Simulation summary

Q: What does LDA give for ScSbSe2S [Pm] (remark: doubtful: it includes the strain energy of another functional's geometry)?
A: The energy of mixing from ScSbSe3 and ScSbS3 in the P21/m structure is 5.934 meV/atom.